Computed values

Compound; Symmetry; System; experiment; Theory; Result
LiAu5Al; P4/mmm; -; -; r2SCAN+SOC; atomic volume 17.1 Å^3/atom
wurtzite aluminum arsenide; -; -1.2% uniaxial strain along [0001]; unstrained AlAs (F-43m): band gap = 2.16 eV (298 K); PBEsol; calculated Eg 1.61 eV
tetragonal LaLu2Zn; No. 99; -; -; r²SCAN; "basal-plane resistivity due to electron-phonon scattering at 300 K 64.38 uOhm cm; phonon-limited resistivity along the c axis at 300 K 121.7 uOhm cm; λep 0.523; mean free path le of conduction electrons at 300 K 2.713 nm"
TlCu2InCl6; R-3; at 1 GPa; -; r²SCAN; minimum optical phonon frequency ω_min at the Γ point (imaginary modes negative) 34.71 cm-1